Computed values

According to DD-PBE0 on HSE06 geometries, a pair made of a substitutional Mg impurity at the Ga site and a substitutional Mn impurity at the Ga site (MgGa–MnGa) in wurtzite GaN (charge 0, spin 3/2, about Cs symmetry, nucleus: Ga with 4 N at 1.94 to 1.98 Å, 3.17 Å from the atom with the most spin, mean of 2 alike) (remark: the isotropic part lacks core polarization) has an isotropic ⁶⁹Ga hyperfine coupling a of 12.9 MHz and an axial ⁶⁹Ga hyperfine coupling b (A∥ = a + 2b) of 0.75 MHz.